Compound  Space group  Case  Method  D(E) averaged from about 0.4 eV below to about 0.4 eV above EF [states/eV per atom]
Y4Ga2O  I4/mmm  neutral O vacancy, 35-atom cell  r2SCAN meta-GGA  0.458
AlPtPd₂ intermetallic  C2/m, No. 12  -  HSE06 hybrid DFT  0.540